DFT results

compound	case	theory	remark	lower limit of log10 of the uptake rate on Mo(110) over that on SiO2 (150 °C)	upper limit of log10 of the uptake rate on Mo(110) over that on SiO2 (150 °C)
bare Mo(110) as against amorphous SiO2 with 4.1 × 10¹⁴ OH/cm²	initial uptake of (2,4-dimethylpentadienyl)(ethylcyclopentadienyl)ruthenium with no inhibitor, under 10 Pa of precursor	transition-state theory on r2SCAN+rVV10 (no better than guessing on published processes)	this method missed its lab check on sticking probabilities; first steps on ideal surfaces, not a film's selectivity; one patch of a glass that a learned potential made; the limits are for a further step that takes 1 s or no time; the slab has a lower form; this approach missed its lab check on selectivity; uptake on Mo(110) may be too high; uptake on SiO2 is rough	0.0	7.8